Calculated properties

crystal & case & method & remark & Rice-Wang change in work of separation per solute atom, solute left in its as-cleaved position (negative if embrittling) [eV] \\
\hline
Ag in the Σ5 (001) twist grain boundary of BCC Mo & solute concentration at the boundary of 1 atom/0.99 nm² & DFT-PBEsol & only its sign in r2SCAN was checked against measurements & -1.63 \\